Relaxed structures from a DFT study of a Si vacancy near the interface of SiO2 on 4H-SiC(1-100)

They can include metastable forms and reference structures, such as a clean host or a free molecule. Learned potentials proposed many of the starting structures, and made any amorphous part.

A periodic cell (C80H4O69Si111, charge +1, net moment 1 μB), relaxed in r2SCAN:
264
Lattice="12.3112 0 0 0 10.0772 0 -0.1149 0.7693 25.09" pbc="T T T"
Si 7.636 5.135 0.2
Si 4.557 5.276 0.195
C 7.812 7.091 0.197
C 1.543 7.168 0.235
C 4.674 7.202 0.199
H 3.078 10.03 0.186
Si 1.505 5.278 0.311
C 10.797 6.991 0.335
Si 10.749 5.065 0.355
Si 3.04 2.781 1.122
C 6.098 4.556 1.075
Si 3.098 7.758 1.145
Si 6.223 7.815 1.12
Si 0 2.629 1.154
Si 6.105 2.664 1.175
C 0.001 4.513 1.174
C 9.139 4.467 1.153
C 3.051 4.673 1.193
Si 9.288 7.646 1.19
Si 0.023 7.727 1.169
C 3.081 9.625 1.207
C 12.28 9.605 1.181
Si 9.151 2.596 1.293
C 6.313 9.742 1.365
C 1.537 2.076 2.03
C 4.548 2.103 2.018
Si 1.534 0.186 2.055
Si 4.604 0.215 2.074
Si 10.775 0.154 2.061
C 7.582 1.892 2.148
C 10.748 2.04 2.079
C 7.325 0.336 2.331
Si 6.112 5.214 2.89
Si 9.176 5.181 2.923
Si 12.29 5.189 2.95
C 3.062 7.137 2.927
C 6.154 7.112 2.871
C 9.211 7.113 2.938
C 12.293 7.09 2.931
Si 3.05 5.25 2.956
C 7.616 9.722 3.694
Si 1.514 2.705 3.82
Si 4.565 2.719 3.813
Si 10.741 2.692 3.849
C 1.513 4.593 3.843
C 4.586 4.606 3.815
C 7.642 4.58 3.799
C 10.729 4.584 3.809
Si 1.519 7.741 3.83
Si 10.758 7.718 3.833
Si 4.6 7.755 3.803
Si 7.65 7.79 3.777
C 1.496 9.63 3.823
C 4.577 9.642 3.831
C 10.703 9.604 3.805
Si 7.636 2.687 3.863
Si 3.036 0.186 4.719
Si 6.1 0.206 4.717
Si 9.166 0.204 4.678
Si 12.271 0.185 4.709
C 3.038 2.082 4.705
C 6.094 2.091 4.715
C 9.2 2.09 4.723
C 12.279 2.078 4.709
Si 1.502 5.227 5.622
Si 4.583 5.234 5.596
Si 7.653 5.242 5.582
Si 10.733 5.224 5.601
C 1.507 7.121 5.607
C 4.593 7.128 5.58
C 10.742 7.116 5.598
C 7.665 7.153 5.556
Si 3.034 2.71 6.482
Si 6.114 2.718 6.479
Si 9.201 2.715 6.502
Si 12.269 2.709 6.492
C 3.046 4.6 6.498
C 6.119 4.607 6.467
C 9.195 4.607 6.477
C 12.263 4.597 6.496
Si 3.051 7.746 6.492
Si 12.274 7.743 6.503
Si 6.128 7.756 6.474
Si 9.199 7.755 6.478
C 3.033 9.635 6.487
C 6.124 9.639 6.478
C 9.187 9.642 6.456
C 12.261 9.632 6.479
C 4.578 2.086 7.336
C 1.486 2.083 7.361
C 7.656 2.089 7.357
C 10.74 2.095 7.395
Si 1.491 10.267 7.378
Si 4.579 10.268 7.362
Si 7.661 10.272 7.368
Si 10.73 10.274 7.379
Si 6.117 5.234 8.242
C 6.14 7.125 8.24
Si 3.047 5.228 8.291
Si 9.201 5.238 8.266
Si 12.255 5.23 8.287
C 3.054 7.122 8.272
C 9.202 7.132 8.254
C 12.265 7.124 8.283
Si 1.477 2.703 9.137
Si 4.584 2.712 9.093
Si 7.656 2.715 9.132
C 7.65 4.603 9.099
Si 4.616 7.738 9.146
C 4.588 9.622 9.123
C 7.674 9.642 9.138
Si 10.743 2.72 9.193
C 1.481 4.593 9.153
C 4.602 4.601 9.17
C 10.719 4.612 9.209
Si 1.504 7.748 9.159
Si 7.67 7.757 9.152
Si 10.721 7.755 9.181
C 1.488 9.634 9.153
C 10.742 9.644 9.16
C 3.042 2.053 9.919
C 6.102 2.077 9.964
C 9.189 2.086 10.025
Si 3.05 10.233 10.012
Si 6.122 10.271 9.998
Si 9.208 10.28 10.049
C -0.025 2.103 10.112
Si -0.037 10.277 10.085
Si 1.476 5.24 10.926
Si 7.641 5.242 10.851
C 1.51 7.132 10.934
C 4.658 7.119 10.93
C 7.675 7.14 10.934
Si 4.642 5.226 10.99
Si 10.712 5.264 11.023
C 10.704 7.157 10.988
Si 3.028 2.705 11.621
Si 6.06 2.682 11.722
C 3.027 4.593 11.749
Si 9.203 2.691 11.801
C 9.116 4.567 11.776
Si 3.103 7.703 11.779
Si -0.039 7.769 11.813
Si 6.168 7.807 11.834
C 3.065 9.574 11.793
C 6.132 9.68 11.763
C 9.214 9.699 11.837
Si -0.024 2.76 11.937
C 6.202 4.556 11.861
C -0.053 4.655 11.932
Si 9.169 7.823 11.877
C -0.029 9.632 11.881
C 4.508 2.094 12.595
C 7.597 2.12 12.636
C 1.603 2.053 12.656
C 10.726 2.092 12.723
Si 1.56 10.225 12.693
Si 4.584 10.28 12.656
Si 7.642 10.332 12.679
Si 10.754 10.296 12.798
O 8.695 4.948 13.148
O 3.276 6.932 13.232
O 12.225 7.109 13.314
Si 7.153 4.453 13.529
Si 2.983 5.341 13.46
O 6.379 7.495 13.46
O 8.969 7.564 13.507
Si 0.071 5.512 13.623
H 10.656 2.483 13.748
O 7.302 2.839 13.889
O 2.115 2.527 13.955
Si 3.76 2.778 14.133
H 4.618 9.818 14.058
O 1.555 5.255 14.199
O 1.72 9.712 14.22
O 7.604 9.719 14.192
O 4 4.406 14.329
Si 7.651 8.089 14.34
O 10.819 9.828 14.368
O 11.373 5.087 14.808
O 6.656 5.131 14.871
O 4.198 2.076 15.493
O 2.795 7.739 15.747
Si 1.761 8.997 15.668
O 7.648 7.808 15.933
Si 11.188 9.407 15.896
O 0.236 8.516 15.963
Si 11.332 4.683 16.375
Si 6.114 5.163 16.39
O 11.015 3.096 16.468
O 5.084 6.415 16.453
O 9.958 8.662 16.602
O 11.512 0.611 16.81
Si 3.997 7.53 16.829
O 2.281 10.099 16.752
Si 4.2 2.841 16.922
O 5.49 3.784 16.959
O 2.958 3.865 17.088
O 0.45 4.933 17.136
O 10.125 5.456 17.102
O 4.63 9.032 17.092
Si 8.508 8.344 17.239
O 7.421 5.266 17.287
Si 11.702 2.031 17.476
O 0.941 2.424 17.714
Si 3.591 10.154 17.72
Si 1.536 3.929 17.83
O 4.173 1.577 17.941
Si 8.8 5.536 18.027
O 7.788 9.639 17.96
O 3.279 7.101 18.225
O 8.674 7.146 18.357
O 11.047 2.139 18.946
O 8.899 4.374 19.178
O 3.196 9.595 19.194
O 1.812 4.337 19.371
Si 8.04 10.2 19.491
Si 3.356 8.018 19.558
O 9.614 9.788 19.622
O 7.91 1.78 19.785
O 4.83 7.785 20.172
Si 8.572 3.241 20.321
O 11.721 8.162 20.367
Si 11.295 2.165 20.545
O 2.114 7.599 20.479
O 7.047 9.309 20.476
Si 10.693 9.375 20.745
Si 1.223 4.339 20.871
O 0.217 3.082 21.036
O 11.54 0.647 21.078
O 9.917 2.793 21.118
O 0.409 5.737 21.081
Si 0.642 7.341 21.073
Si 6.134 8.073 21.07
O 6.936 6.667 21.256
O 7.773 4.15 21.452
O 2.466 4.149 21.938
O 9.694 8.958 21.949
Si 7.801 5.622 22.154
O 9.257 6.38 22.323
O 5.552 8.382 22.545
O 0.679 7.901 22.583
Si 9.395 7.841 23.036
O 3.019 8.983 23.15
Si 2.769 4.509 23.482
Si 1.482 8.784 23.642
O 7.334 5.462 23.725
Si 4.553 8.923 23.661
O 0.854 10.306 23.684
O 4.109 5.439 23.769
O 10.563 0.767 23.933
O 1.47 5.403 23.907
O 8.019 8.172 23.887
O 5.081 10.46 23.917
H 10.661 5.424 24.034
O 10.685 8.035 24.018
O 7.762 10.799 24.101
Si 12.069 1.011 24.565
O 2.891 3.263 24.565
Si 6.278 1.098 24.721
Si 9.2 1.122 24.705
O -0.081 2.634 24.763
O 6.067 2.714 24.776
O 9.118 2.73 24.878

A periodic cell (C80H4O69Si111, charge +1, net moment 1 μB), relaxed in r2SCAN:
264
Lattice="12.3112 0 0 0 10.0772 0 -0.1149 0.7693 25.09" pbc="T T T"
Si 7.626 5.194 0.175
Si 4.543 5.316 0.179
C 7.764 7.094 0.201
C 4.639 7.245 0.183
H 3.072 10.048 0.179
Si 1.484 5.323 0.312
C 1.494 7.215 0.252
Si 10.739 5.188 0.358
C 10.716 7.098 0.394
Si 6.104 2.7 1.098
Si 12.298 2.675 1.144
Si 3.035 2.809 1.106
C 6.09 4.594 1.054
C 9.143 4.555 1.128
Si 3.071 7.79 1.136
Si 6.219 7.847 1.06
Si 9.191 2.704 1.184
C 12.298 4.565 1.168
C 3.043 4.703 1.183
Si 9.167 7.839 1.207
Si 12.276 7.79 1.191
C 3.086 9.659 1.207
C 12.2 9.665 1.205
C 6.351 9.775 1.177
C 9.017 9.781 1.203
C 7.669 0.364 1.702
Si 1.505 0.218 2.034
Si 4.669 0.241 2.013
C 7.647 1.925 1.967
C 1.533 2.11 2.017
C 4.566 2.128 1.989
Si 10.655 0.228 2.086
C 10.741 2.109 2.057
Si 6.123 5.217 2.867
Si 9.174 5.212 2.906
Si 12.285 5.21 2.945
Si 3.051 5.26 2.946
C 3.063 7.15 2.923
C 12.285 7.113 2.947
C 6.172 7.158 2.863
C 9.195 7.149 2.956
Si 7.658 2.625 3.761
Si 1.518 2.715 3.804
Si 4.58 2.709 3.779
Si 10.741 2.704 3.817
C 7.648 4.546 3.77
C 1.515 4.603 3.838
C 4.6 4.605 3.802
C 10.72 4.597 3.812
Si 10.751 7.731 3.84
Si 1.518 7.751 3.826
Si 4.609 7.75 3.787
C 1.505 9.643 3.813
C 4.647 9.636 3.79
C 10.695 9.618 3.839
Si 7.667 7.695 3.86
Si 3.061 0.192 4.696
Si 6.129 0.164 4.748
Si 12.275 0.193 4.719
C 6.136 2.041 4.671
C 9.186 2.041 4.698
C 3.055 2.083 4.687
C 12.279 2.086 4.698
Si 9.212 0.161 4.778
Si 1.508 5.224 5.615
Si 4.59 5.219 5.583
Si 7.661 5.18 5.572
Si 10.739 5.218 5.596
C 1.514 7.12 5.606
C 4.604 7.117 5.572
C 7.67 7.095 5.607
C 10.746 7.111 5.61
Si 3.046 2.702 6.467
Si 6.136 2.685 6.459
Si 9.202 2.687 6.492
Si 12.276 2.704 6.48
C 3.055 4.591 6.49
C 6.123 4.572 6.456
C 9.204 4.576 6.473
C 12.269 4.591 6.494
Si -0.028 7.735 6.506
Si 3.06 7.734 6.485
Si 6.129 7.718 6.492
Si 9.216 7.717 6.51
C 3.054 9.625 6.469
C 6.147 9.607 6.491
C 9.202 9.607 6.517
C 12.277 9.625 6.487
C 1.499 2.074 7.349
C 4.594 2.066 7.318
C 7.665 2.062 7.357
C 10.747 2.077 7.387
Si 7.673 10.25 7.4
Si 1.508 10.257 7.372
Si 4.586 10.252 7.36
Si 10.759 10.259 7.403
Si 6.124 5.206 8.239
Si 3.055 5.214 8.284
Si 9.208 5.21 8.268
Si 12.263 5.218 8.284
C -0.038 7.111 8.287
C 3.063 7.109 8.268
C 6.145 7.099 8.251
C 9.211 7.104 8.275
Si 1.488 2.69 9.128
Si 4.596 2.694 9.083
Si 7.664 2.695 9.134
C 1.49 4.58 9.148
C 7.656 4.581 9.099
C 1.502 9.622 9.148
C 4.6 9.605 9.12
Si 10.752 2.703 9.19
C 4.609 4.582 9.165
C 10.728 4.594 9.209
Si 1.514 7.735 9.157
Si 4.621 7.719 9.151
Si 7.676 7.732 9.165
Si 10.733 7.736 9.194
C 7.681 9.618 9.157
C 10.755 9.626 9.175
C 3.054 2.038 9.911
C 6.11 2.059 9.962
C 9.198 2.068 10.024
Si 3.06 10.218 10.012
Si 6.128 10.253 10.007
C -0.014 2.089 10.105
Si -0.021 10.262 10.089
Si 9.219 10.262 10.06
Si 1.484 5.227 10.922
Si 7.647 5.223 10.853
C 1.519 7.118 10.931
C 4.665 7.103 10.932
C 7.681 7.121 10.944
Si 4.648 5.21 10.988
Si 10.72 5.248 11.025
C 10.712 7.141 10.998
Si 3.037 2.691 11.616
Si 6.066 2.667 11.722
C 3.034 4.579 11.745
Si 9.211 2.676 11.803
C 9.122 4.552 11.777
Si 3.11 7.689 11.78
Si -0.028 7.756 11.816
Si 6.173 7.791 11.842
C 3.074 9.56 11.792
C 6.137 9.665 11.769
C 9.222 9.684 11.845
Si -0.014 2.747 11.932
C 6.206 4.54 11.86
C -0.044 4.641 11.929
Si 9.176 7.806 11.888
C -0.019 9.618 11.882
C 1.612 2.039 12.65
C 4.515 2.08 12.594
C 7.604 2.107 12.635
C 10.736 2.079 12.719
Si 1.569 10.212 12.694
Si 4.59 10.267 12.66
Si 7.648 10.319 12.683
Si 10.764 10.284 12.801
O 8.698 4.937 13.147
O 3.28 6.918 13.233
O 12.242 7.098 13.315
Si 7.155 4.442 13.533
Si 2.99 5.326 13.458
O 6.382 7.484 13.467
O 8.971 7.553 13.517
Si 0.079 5.499 13.623
H 10.669 2.472 13.744
O 2.123 2.514 13.948
O 7.307 2.827 13.887
Si 3.767 2.766 14.133
H 4.62 9.806 14.063
O 1.561 5.236 14.197
O 1.724 9.698 14.219
O 7.608 9.71 14.195
O 4.009 4.394 14.323
Si 7.653 8.081 14.35
O 10.825 9.821 14.37
O 11.372 5.082 14.799
O 6.652 5.121 14.871
O 4.203 2.071 15.495
Si 1.758 8.992 15.672
O 2.79 7.732 15.752
O 7.644 7.809 15.943
Si 11.186 9.411 15.905
O 0.232 8.516 15.967
Si 11.328 4.687 16.37
Si 6.111 5.162 16.395
O 11.012 3.101 16.462
O 5.075 6.41 16.459
O 9.948 8.678 16.606
O 2.279 10.102 16.745
O 11.516 0.619 16.807
Si 3.988 7.525 16.842
Si 4.198 2.84 16.925
O 5.491 3.781 16.961
O 2.958 3.867 17.085
O 0.45 4.939 17.123
O 10.122 5.468 17.088
O 4.621 9.028 17.1
O 7.421 5.274 17.284
Si 8.501 8.357 17.25
Si 11.699 2.041 17.475
O 0.939 2.434 17.71
Si 3.583 10.153 17.723
Si 1.533 3.939 17.827
O 4.168 1.576 17.942
Si 8.802 5.545 18.023
O 7.773 9.65 17.965
O 3.261 7.101 18.234
O 8.674 7.154 18.359
O 11.04 2.157 18.94
O 8.908 4.382 19.167
O 3.173 9.6 19.193
O 1.804 4.357 19.364
Si 8.023 10.225 19.497
Si 3.333 8.025 19.567
O 9.598 9.811 19.618
O 7.898 1.806 19.786
O 4.813 7.8 20.169
Si 8.571 3.263 20.324
O 11.697 8.177 20.352
Si 11.291 2.18 20.54
O 2.09 7.616 20.492
O 7.02 9.34 20.477
Si 10.679 9.398 20.74
Si 1.208 4.363 20.863
O 0.213 3.099 21.025
O 11.546 0.66 21.058
O 9.914 2.804 21.115
O 0.383 5.754 21.068
Si 0.61 7.36 21.075
Si 6.115 8.095 21.07
O 6.937 6.701 21.243
O 7.792 4.198 21.445
O 2.449 4.187 21.933
O 9.683 9.007 21.948
Si 7.803 5.668 22.156
O 9.239 6.454 22.368
O 5.511 8.379 22.544
O 0.613 7.919 22.585
Si 9.378 7.925 23.069
O 2.943 8.974 23.133
Si 2.751 4.55 23.476
Si 1.407 8.811 23.648
Si 4.484 8.951 23.622
O 7.304 5.495 23.71
O 0.774 10.327 23.704
O 7.644 0.966 23.778
O 4.096 5.473 23.758
O 4.953 10.52 23.782
O 10.482 0.86 23.912
O 1.462 5.454 23.905
O 8.007 8.297 23.916
H 10.682 5.556 24.036
O 10.65 8.151 24.062
Si 6.192 1.17 24.514
Si 11.975 1.053 24.566
Si 9.048 1.257 24.557
O 2.87 3.298 24.553
O 5.94 2.775 24.695
O -0.101 2.673 24.76
O 9.109 2.881 24.756

A periodic cell (C80H4O69Si111, charge +2), relaxed in r2SCAN:
264
Lattice="12.3112 0 0 0 10.0772 0 -0.1149 0.7693 25.09" pbc="T T T"
Si 7.629 5.129 0.192
Si 4.55 5.268 0.191
C 7.811 7.093 0.194
C 1.542 7.169 0.233
C 4.675 7.195 0.201
H 3.085 10.029 0.18
Si 1.502 5.277 0.305
C 10.794 6.988 0.331
Si 10.747 5.057 0.351
Si 0 2.631 1.15
Si 3.03 2.785 1.114
C 6.097 4.547 1.076
Si 3.096 7.749 1.142
Si 6.218 7.792 1.124
Si 6.09 2.664 1.157
C -0.002 4.513 1.173
C 9.129 4.462 1.157
C 3.048 4.672 1.193
Si 9.285 7.624 1.194
Si 0.023 7.723 1.168
C 3.092 9.622 1.199
C 12.281 9.604 1.177
Si 9.16 2.598 1.294
C 6.359 9.751 1.375
C 1.535 2.075 2.027
C 4.544 2.104 2.015
Si 1.533 0.186 2.055
Si 4.58 0.23 2.087
Si 10.783 0.155 2.065
C 10.744 2.039 2.08
C 7.565 1.848 2.159
C 7.296 0.335 2.348
Si 6.107 5.202 2.892
Si 9.176 5.174 2.929
Si 12.29 5.189 2.95
C 3.059 7.136 2.925
C 6.149 7.101 2.87
C 9.209 7.109 2.942
C 12.291 7.091 2.93
Si 3.045 5.248 2.956
C 7.634 9.728 3.636
Si 1.514 2.706 3.82
Si 4.559 2.726 3.817
C 1.511 4.593 3.842
C 4.583 4.605 3.815
C 7.64 4.57 3.795
C 10.729 4.585 3.81
Si 1.516 7.738 3.832
Si 4.593 7.744 3.806
Si 10.76 7.715 3.839
Si 7.642 7.765 3.772
C 1.495 9.629 3.819
C 4.58 9.64 3.825
C 10.698 9.603 3.804
Si 7.648 2.684 3.883
Si 10.748 2.698 3.853
Si 3.027 0.187 4.725
Si 6.071 0.223 4.729
Si 9.181 0.221 4.687
Si 12.274 0.186 4.714
C 3.039 2.08 4.703
C 6.094 2.092 4.715
C 9.207 2.095 4.728
C 12.28 2.078 4.707
C 7.665 7.153 5.548
Si 1.502 5.227 5.626
Si 4.581 5.233 5.601
Si 7.654 5.238 5.588
Si 10.736 5.226 5.607
C 1.507 7.121 5.605
C 4.593 7.128 5.578
C 10.744 7.116 5.598
C 9.187 9.643 6.449
Si 3.034 2.712 6.487
Si 6.116 2.722 6.49
Si 9.206 2.721 6.515
Si 12.271 2.711 6.496
C 3.047 4.6 6.497
C 6.119 4.609 6.466
C 9.197 4.609 6.477
C 12.264 4.598 6.495
Si 3.05 7.744 6.497
Si 6.13 7.749 6.474
Si 12.276 7.743 6.508
Si 9.203 7.754 6.48
C 3.036 9.634 6.484
C 6.138 9.637 6.463
C 12.263 9.632 6.478
C 4.58 2.086 7.334
C 1.489 2.084 7.36
C 7.659 2.091 7.356
C 10.743 2.096 7.396
Si 1.492 10.268 7.383
Si 4.579 10.271 7.362
Si 7.669 10.277 7.373
Si 10.734 10.276 7.384
Si 6.118 5.236 8.248
C 6.143 7.128 8.235
Si 3.047 5.229 8.296
Si 9.202 5.241 8.272
Si 12.256 5.232 8.292
C 3.055 7.123 8.271
C 9.204 7.135 8.251
C 12.267 7.125 8.282
Si 1.479 2.705 9.142
Si 4.585 2.714 9.098
Si 7.658 2.719 9.139
C 7.652 4.606 9.098
Si 4.618 7.739 9.148
C 4.595 9.623 9.115
C 7.676 9.643 9.134
Si 10.746 2.722 9.2
C 1.483 4.594 9.152
C 4.603 4.602 9.168
C 10.721 4.614 9.209
Si 1.506 7.749 9.163
Si 7.672 7.759 9.154
Si 10.724 7.757 9.185
C 1.49 9.636 9.151
C 10.743 9.646 9.158
C 3.045 2.055 9.918
C 6.104 2.079 9.963
C 9.191 2.088 10.025
Si 3.053 10.235 10.013
Si 6.125 10.273 10.001
C -0.023 2.105 10.112
Si -0.034 10.279 10.088
Si 9.21 10.283 10.052
Si 1.477 5.242 10.931
Si 7.642 5.244 10.855
C 1.512 7.133 10.933
C 4.661 7.121 10.927
C 7.677 7.143 10.931
Si 4.643 5.228 10.994
Si 10.715 5.266 11.028
C 10.706 7.159 10.986
Si 3.03 2.707 11.624
Si 6.061 2.684 11.726
C 3.029 4.595 11.749
Si 9.206 2.693 11.806
C 9.118 4.569 11.777
Si 3.106 7.705 11.78
Si -0.037 7.772 11.815
Si 6.17 7.809 11.835
C 3.069 9.576 11.789
C 6.134 9.682 11.76
C 9.216 9.701 11.836
Si -0.021 2.762 11.943
C 6.203 4.558 11.861
C -0.051 4.657 11.932
Si 9.171 7.825 11.878
C -0.027 9.634 11.879
C 4.51 2.095 12.595
C 7.599 2.121 12.636
C 1.606 2.054 12.657
C 10.729 2.093 12.725
Si 1.563 10.226 12.695
Si 4.587 10.282 12.657
Si 7.644 10.333 12.68
Si 10.756 10.297 12.801
O 8.696 4.95 13.147
O 3.281 6.934 13.23
O 12.225 7.111 13.313
Si 7.154 4.455 13.533
Si 2.986 5.343 13.463
O 6.38 7.495 13.457
O 8.97 7.564 13.505
Si 0.071 5.515 13.628
H 10.658 2.484 13.751
O 7.303 2.84 13.887
O 2.118 2.529 13.954
Si 3.763 2.779 14.137
H 4.622 9.815 14.057
O 1.556 5.257 14.198
O 1.727 9.707 14.217
O 7.605 9.718 14.19
O 4.004 4.407 14.327
Si 7.651 8.088 14.34
O 10.82 9.825 14.367
O 11.37 5.088 14.806
O 6.651 5.133 14.87
O 4.206 2.075 15.493
O 2.797 7.736 15.748
Si 1.764 8.995 15.669
O 7.648 7.806 15.931
Si 11.188 9.405 15.897
O 0.238 8.517 15.959
Si 11.333 4.684 16.375
Si 6.116 5.162 16.393
O 11.013 3.098 16.467
O 5.087 6.414 16.458
O 9.958 8.66 16.6
O 11.509 0.611 16.809
Si 3.998 7.529 16.831
O 2.283 10.098 16.75
Si 4.204 2.839 16.924
O 5.494 3.784 16.963
O 2.961 3.862 17.085
O 0.455 4.933 17.128
O 10.133 5.461 17.108
O 4.631 9.03 17.096
Si 8.508 8.344 17.237
O 7.43 5.262 17.28
Si 11.7 2.032 17.472
O 0.939 2.423 17.712
Si 3.593 10.154 17.719
Si 1.537 3.928 17.822
O 4.176 1.575 17.942
Si 8.804 5.539 18.025
O 7.787 9.641 17.954
O 3.28 7.098 18.228
O 8.67 7.148 18.358
O 11.044 2.138 18.945
O 8.9 4.381 19.183
O 3.195 9.596 19.195
O 1.808 4.337 19.365
Si 8.035 10.205 19.481
Si 3.35 8.02 19.556
O 9.608 9.79 19.623
O 7.907 1.783 19.782
O 4.817 7.784 20.192
Si 8.572 3.241 20.314
O 11.711 8.159 20.373
Si 11.291 2.165 20.541
O 2.107 7.603 20.479
O 7.043 9.315 20.471
Si 10.688 9.378 20.741
Si 1.217 4.336 20.86
O 0.213 3.08 21.04
O 11.535 0.647 21.084
O 9.912 2.79 21.12
O 0.406 5.734 21.085
Si 0.637 7.338 21.067
Si 6.133 8.079 21.062
O 6.937 6.674 21.26
O 7.771 4.146 21.454
O 2.463 4.146 21.932
O 9.69 8.964 21.954
Si 7.797 5.62 22.144
O 9.254 6.376 22.333
O 0.676 7.896 22.583
O 5.57 8.397 22.551
Si 9.395 7.84 23.029
O 3.021 8.981 23.156
Si 2.764 4.506 23.47
Si 1.48 8.78 23.632
O 7.327 5.463 23.723
Si 4.555 8.914 23.657
O 0.857 10.306 23.684
O 4.106 5.436 23.769
O 10.559 0.769 23.936
O 1.467 5.398 23.908
O 8.023 8.177 23.896
H 10.648 5.412 24.032
O 10.684 8.031 24.019
O 5.076 10.45 23.955
O 7.756 10.802 24.091
Si 12.072 1.012 24.559
O 2.891 3.262 24.563
Si 6.28 1.113 24.708
Si 9.194 1.137 24.682
O -0.088 2.635 24.761
O 6.061 2.722 24.761
O 9.093 2.741 24.878
